DFT results

At the r2SCAN level, an In atom (with a share of the trapped electrons; neighbours O at 2.15, 2.29, 2.32 and 2.40 Å; nearest metal Zn at 2.73 Å; 2.06 Å from the defect) at an O vacancy (charge 0; the missing O was bonded to 2 In, 1 Ga and 1 Zn; nearest metals In at 2.1 Å, Zn at 2.2 Å, In at 2.3 Å, Ga at 2.4 Å and Zn at 3.3 Å) in amorphous InGaZnO4 (remark: such values missed their lab check, which had only other elements; a learned potential made the glass) shows a C_Q (e²qQ/h) of ¹¹⁵In of -277 MHz and an asymmetry parameter of the nuclear quadrupole interaction of 0.29.